Computed values

compound	system	method	remark	energy change from the stoichiometric interface (relative to O2 and F2 at 0 K, uncorrected) [eV per O replaced]
ferroelectric Pca2_1 ZrO2(001) film sandwiched between W(110) electrodes under short-circuit conditions	8 cation planes thick, bcc W strained to fit the film, abrupt single-domain model, polarization counted from cubic fluorite, with 1/2 O removed and 1/2 F added for each outermost cation at its top interface, polarized away from the top interface	PBEsol with a finer k-mesh on r2SCAN+rVV10 geometries	not checked against measurements; includes any change in the interface's reconstruction	0.49